Compound  Case  Functional  Result
zb-GaN:Gd with Gd on 50% of cation sites  relaxed lattice parameters and positions (zero stress), one Ga24Gd24N48 SQS, no configurational averaging  r2SCAN+rVV10  effective coordination number of gallium 4.0; mean bond distance of Ga to its bonded neighbours 1.989 angstrom; effective coordination number of gadolinium 4.0; mean bond distance of Gd to its bonded neighbours 2.269 angstrom; effective coordination number of nitrogen 3.5; mean bond distance of N to its bonded neighbours 2.077 angstrom
wurtzite-structure Ga0.75Sc0.25N with 25% of its cation sites occupied by Al  relaxed lattice parameters and positions (zero stress), one Ga24Sc12Al12N48 SQS, no configurational averaging  r2SCAN+rVV10  effective coordination number of gallium 4.0; mean bond distance of Ga to its bonded neighbours 1.954 angstrom; effective coordination number of aluminum 4.0; mean bond distance of Al to its bonded neighbours 1.904 angstrom; effective coordination number of scandium 4.0; mean bond distance of Sc to its bonded neighbours 2.074 angstrom